Simulation summary

AlCa4Zn3 (space group R-3m) by r2SCAN → Bader partial charge averaged over Ca sites 1.29 e, Bader partial charge averaged over Zn sites -1.24 e, Bader partial charge averaged over Al sites -1.44 e
InSnZr4 (space group P4/mcc) by r2SCAN → Bader partial charge averaged over Zr sites 0.76 e, Bader partial charge averaged over In sites -1.48 e, Bader partial charge averaged over Sn sites -1.55 e